{"compound": "N2H4 adsorbed on the Mo(110) surface with 1.7 preadsorbed Cp ligands per nm²", "system": "slab cell with a surface area of 1.75 nm²", "method": "optB88-vdW//rev-vdW-DF2", "remark": "the same calculation in rev-vdW-DF2 missed its lab check on clean surfaces; the clean surface's cell may differ in width", "adsorption energy difference from the bare surface (positive if weaker) [eV]": 0.30}
{"compound": "atomic H adsorbed on Ru(0001) precovered with 1.9 dmbd per nm²", "system": "1.59 nm² cell, dmbd: 2,3-dimethylbutadiene", "method": "optB88-vdW//rev-vdW-DF2", "remark": "the same calculation in rev-vdW-DF2 missed its lab check on clean surfaces; the clean surface's cell may differ in width", "adsorption energy difference from the bare surface (positive if weaker) [eV]": 0.09}